Calculated properties

NiTm2As2 (P63/mmc, #194) / r2SCAN / reflectance at a wavelength of 450 nm: 39 % / reflectance at a wavelength of 550 nm: 41 % / reflectance at a wavelength of 633 nm: 39 % / reflectance at a wavelength of 650 nm: 38 %